When the neutral Cu self-interstitial in orthorhombic Ca$_6$Au$_5$Cu (space group Cmmm, orthorhombic) (relative to the pure elements, supercell of 36 atoms) is calculated with r2SCAN+SOC (remark: doubtful: it includes the strain energy of another functional's geometry), the defect formation energy is 1.00 eV.
When neutral antisite Ga on the Al sublattice (4-fold site) in tetragonal Y$_2$Zn$_4$GaAl$_3$ (space group P$\bar{4}$m2, tetragonal) (relative to the pure elements, supercell of 30 atoms) is calculated with DFT (PBEsol), the defect formation energy is -0.03 eV.
When a neutral V interstitial in ScVP2O8 (space group C2/m) (36-atom cell, from the pure elements) is calculated with BLYP (remark: doubtful: it includes the strain energy of another functional's geometry), the defect formation energy is 1.33 eV.
We ran DFT (r2SCAN) on a neutral vacant Tl site in tetragonal Pt$_5$TlAs (space group P4/mmm, tetragonal) (relative to the pure elements, supercell of 28 atoms) and found that its defect formation energy is 1.52 eV.
When a neutral In interstitial in Zr2InS4 (space group P2/m) (28-atom cell, from the pure elements) is calculated with MS1 (remark: doubtful: it includes the strain energy of another functional's geometry), the defect formation energy is 0.46 eV.
When neutral antisite S on the Se sublattice (site 5 of 5) in monoclinic Sn$_4$Ge$_4$SSe$_7$ (space group Pm, monoclinic) (relative to the pure elements, supercell of 32 atoms) is calculated with hybrid DFT (HSE06) (remark: doubtful: it includes the strain energy of another functional's geometry), the defect formation energy is -0.01 eV.
When the neutral H interstitial in hexagonal Mg$_3$Pd$_2$Ag$_3$ (space group P$\bar{6}$2m, hexagonal) (relative to the pure elements, supercell of 24 atoms) is calculated with DFT (r2SCAN), the defect formation energy is 0.18 eV.
We ran DFT (PBEsol) on a neutral vacant O site (next to 1 Cu and 2 Ir) in tetragonal IrCuO$_4$ (space group I4$_1$md, tetragonal) (relative to the pure elements, supercell of 24 atoms) and found that its defect formation energy is 2.95 eV.
We ran hybrid DFT (HSE06) on a neutral vacant Al site in a sheet of copper aluminium ditelluride (relative to the pure elements, supercell of 36 atoms) (remark: doubtful: it includes the strain energy of another functional's geometry) and found that its defect formation energy is 2.92 eV.
We ran DFT (PBEsol) on a neutral vacant H site in monoclinic H$_2$Ti$_6$O$_{13}$ (space group C2/m, monoclinic) (relative to the pure elements, supercell of 42 atoms) and found that its defect formation energy is 3.23 eV.
When a neutral vacant Ge site (site 5 of 5) in rhombohedral Ge$_{13}$Si (space group R3, rhombohedral) (42-site supercell, μ_Si at the Si-rich limit) is calculated with DFT (LDA) (remark: doubtful: it includes the strain energy of another functional's geometry), the defect formation energy is 2.66 eV.
When a neutral vacant Ir site (next to 3 Co, 8 Ir and 1 Ni) in monoclinic Ir$_6$CoNi (space group C2/m, monoclinic) (relative to the pure elements, supercell of 32 atoms) is calculated with BEEF-vdW (remark: doubtful: it includes the strain energy of another functional's geometry), the defect formation energy is 1.57 eV.
We ran rMS-RPBEl on a neutral vacant Te site (site 1 of 4) in monoclinic CdHg$_5$Se$_2$Te$_4$ (space group Cm, monoclinic) (relative to the pure elements, supercell of 36 atoms) (remark: doubtful: it includes the strain energy of another functional's geometry) and found that its defect formation energy is 1.09 eV.
When a neutral vacant B site in tetragonal InGaB$_2$N$_4$ (space group I$\bar{4}$2m, tetragonal) (relative to the pure elements, supercell of 32 atoms) is calculated with hybrid DFT (HSE06) (remark: doubtful: it includes the strain energy of another functional's geometry), the defect formation energy is 6.74 eV.
When a neutral Sc vacancy in Sc2ZrS3 (space group P63/mmc) (36-atom cell, from the pure elements) is calculated with PET-OMat-S (machine-learned potential), the defect formation energy is 0.75 eV.
When a neutral vacant C site (site 3 of 4) in monoclinic ordered Ge$_{3.5}$Si$_{1.5}$C$_2$ (space group Cm, monoclinic) (relative to the pure elements, supercell of 42 atoms) is calculated with DFT (r2SCAN), the defect formation energy is 0.38 eV.